Computed values

Rb$_{4}$KNaAu$_{2}$O$_{2}$ in No. 123, (001)-plane biaxial strain: -1.5% / PW91 / calculated bandgap 0.32 eV
Mg$_{4}$HfSnSi$_{2}$N$_{8}$ in No. 1, constrained to the Mg$_{4}$SnGeSi$_{2}$N$_{8}$ lattice / HSE06@PBE / calculated bandgap 4.22 eV